r2SCAN+rVV10 predicts that La₃P₂S [P3̄m1] (remark: metallic, and in good metals electrons carry most of the heat) has an electronic thermal conductivity by Wiedemann Franz at 300 K (r2SCAN) of 33 W/(m K), a bulk over shear modulus of 1.70, a longitudinal sound speed of 5.22 km/s, a transverse sound speed of 3.00 km/s, a mean sound speed of 3.33 km/s, a Debye temperature of 331 K and a minimum lattice thermal conductivity of 0.70 W/(m K).
r2SCAN gives Sc₄SnC₂Sb [P6̄m2] (remark: metallic, and in good metals electrons carry most of the heat) an electronic thermal conductivity by Wiedemann Franz at 300 K (PBEsol) of 25 W/(m K), a bulk over shear modulus of 1.58, a longitudinal sound speed of 6.11 km/s, a transverse sound speed of 3.58 km/s, a mean sound speed of 3.97 km/s, a Debye temperature of 450 K and a minimum lattice thermal conductivity of 1.1 W/(m K).
r2SCAN gives Sc₂ZnAl₃ intermetallic [R3̄m] (remark: metallic, and in good metals electrons carry most of the heat) an electronic thermal conductivity by Wiedemann Franz at 300 K of 39 W/(m K), a bulk over shear modulus of 1.28, a longitudinal sound speed of 7.17 km/s, a transverse sound speed of 4.44 km/s, a mean sound speed of 4.90 km/s, a Debye temperature of 561 K and a minimum lattice thermal conductivity of 1.3 W/(m K).
r2SCAN gives MgMnPt6 [P4/mmm] (remark: metallic, and in good metals electrons carry most of the heat) an electronic thermal conductivity by Wiedemann Franz at 300 K (PBEsol) of 52 W/(m K), a bulk over shear modulus of 2.40, a longitudinal sound speed of 4.41 km/s, a transverse sound speed of 2.28 km/s, a mean sound speed of 2.55 km/s, a Debye temperature of 308 K and a minimum lattice thermal conductivity of 0.82 W/(m K).